Calculated properties

Within PET-OMat-S (machine-learned potential), CHfSbTi (P-6m2) is found to have an elastic stiffness c44 of 83.52 GPa, a Poisson's ratio νH in the Hill approximation of 0.288, a speed of sound (longitudinal, polycrystalline) of 4.942 km s⁻¹, a transverse acoustic velocity vT in polycrystalline form of 2.695 km s⁻¹ and an elastic Debye temperature θD of 352.8 K. Within r²SCAN, Sc4CN (P2/m) is found to have a calculated band gap Eg of 0.00 eV. Within GGA-PBEsol, Fe5Ir (Cmmm) is found to have a total magnetic moment per atom of 2.15 μB per atom. Within r²SCAN+rVV10, Se6TaTiZr (P3m1) is found to have a V/N of 23.2 Å^3/atom. Within optPBE-vdW, CdSiSr (P63/mmc) (same cell size and shape as SrAgSi) is found to have a DOS within ~0.2 eV of EF of 0.280 states/eV per atom. Within r²SCAN+rVV10, Pb3Se2Te4Zn3 (P1) (remark: doubtful) is found to have an electron effective mass of 0.29 m_e. Within MACE-MPA-0 (machine-learned potential), In2Ni3PdZr2 (P-4m2) is found to have a lowest ω_opt(Γ) (< 0 if imaginary) of 18.54 cm-1. ordered Ba0.75Sr0.25O2 (Immm) was studied in r²SCAN, where its mh* (harmonic average over directions) equals 2.848 m_e and its maximum zone-centre vibrational frequency of the computational cell equals 917.0 cm-1. Within GGA-PBEsol, CaO6SiTe (P-6c2) (+3% [0001] uniaxial strain) is found to have a V/N of 12.2 Å^3/atom. AgInSb (P4/nmm) was studied in MACE-MPA-0 (machine-learned potential), where its elastic stiffness c11 equals 44.80 GPa, its elastic stiffness c12 equals 54.26 GPa, its elastic stiffness c13 equals 36.51 GPa, its elastic stiffness c33 equals 62.34 GPa and its elastic stiffness c44 equals -18.51 GPa. Within DFT-LDA, CsCl-type BrCs (Pm-3m) is found to have a V/N of 35.3 Å^3/atom. CaPb4Se5 (I4/m) was studied in GGA-PBEsol (remark: doubtful), where its static k value equals 68.8.